First-principles data

monoclinic Ag<sub>2</sub>Se<sub>3</sub>Si (P2<sub>1</sub>/c) was studied in r2SCAN with spin–orbit coupling (remark: The undoped crystal's own electrons and holes change the coefficient by 10 μV/K or more up to 10¹⁸ per cm³ at 900 K, and the second set's often at heavier doping and lower temperature too. Those values hang on the gap, and on giving electrons and holes the same relaxation time. r2SCAN usually makes a gap too narrow. HSE06 gives these bands a gap of 1.68 eV), where its undoped electrical conductivity over relaxation time along the best-conducting direction at 600 K equals 0.00013 ×10¹⁸ per Ω m s, its intrinsic conductivity per relaxation time σ/τ at 600 K along the second most conductive axis equals 0.00011 ×10¹⁸ per Ω m s and its undoped σ/τ along the least conducting axis at 600 K equals 0.00011 ×10¹⁸ per Ω m s.
Within r2SCAN with spin–orbit coupling, orthorhombic CuK<sub>2</sub>S<sub>4</sub>V (Fddd) (remark: The undoped crystal's own electrons and holes change the coefficient by 10 μV/K or more up to 10¹⁸ per cm³ at 900 K, and the second set's often at heavier doping and lower temperature too. Those values hang on the gap, and on giving electrons and holes the same relaxation time. r2SCAN usually makes a gap too narrow. HSE06 gives these bands a gap of 2.29 eV) is found to have an undoped electrical conductivity over relaxation time along the a axis at 600 K of 2.7e-05 ×10¹⁸ per Ω m s, a b-axis electrical conductivity per relaxation time σ/τ of the undoped material at 600 K of 9.8e-06 ×10¹⁸ per Ω m s and a relaxation-time-normalized electrical conductivity of the undoped crystal parallel to the c axis at 600 K of 1.5e-06 ×10¹⁸ per Ω m s.